Simulation summary

According to HSE06+BSE, orthorhombic CaY2O4 (space group Cmcm, no. 63) has a n at 589 nm including e–h interaction of 2.052. According to HSE06+BSE, thenardite-type Cd2SiO4 has a n at 589 nm including e–h interaction of 2.006. At the HSE06+BSE level, cubic MgZn3O4 (space group P-43m, no. 215) (at 4 GPa) shows a n at 589 nm including e–h interaction of 2.110. According to HSE06+BSE, rhombohedral RbKBaSrCl6 (space group R3, no. 146) has a n at 589 nm including e–h interaction of 1.734. According to HSE06+BSE, YAsO2S (space group P3m1) has a n at 589 nm including e–h interaction of 2.979. According to HSE06+BSE, chalcopyrite BeSiN2 ((100)-plane biaxial strain: -0.75%) has a n at 589 nm including e–h interaction of 2.174. According to HSE06+BSE, rhombohedral PbHfO3 (space group R3c, no. 161) has a n at 589 nm including e–h interaction of 2.577. According to HSE06+BSE, Mg3ZnO4 (space group P-43m) has a n at 589 nm including e–h interaction of 1.892. According to G0W0+BSE, monoclinic K2ScInO4 (space group P2/m, no. 10) (using the K2TlInO4 cell parameters) has a n at 589 nm including e–h interaction of 1.976. According to G0W0+BSE, trigonal Y2SSeH2 (space group P-3m1, no. 164) has a n at 589 nm including e–h interaction of 2.858. At the HSE06+BSE level, BeZnS2 (space group P-4m2) shows a n at 589 nm including e–h interaction of 2.576. According to HSE06+BSE, monoclinic AlB3N4 (space group Pm, no. 6) has a n at 589 nm including e–h interaction of 2.335. At the HSE06+BSE level, orthorhombic Mg3SSe2 (space group Immm, no. 71) shows a n at 589 nm including e–h interaction of 2.668. Experiment gives unstrained MgO (Fm-3m) a refractive index of 1.736 (mean index). According to HSE06+BSE, cubic MgO (space group Fm-3m, no. 225) ((110)-plane biaxial strain: +1.2%) has a n at 589 nm including e–h interaction of 1.858. At the G0W0+BSE level, Ba2H3Br (space group P-3m1) (+1.5% shear strain between [11-20] and [1-100]) shows a n at 589 nm including e–h interaction of 2.172. According to HSE06+BSE, monoclinic CaGe2O5 has a n at 589 nm including e–h interaction of 1.905.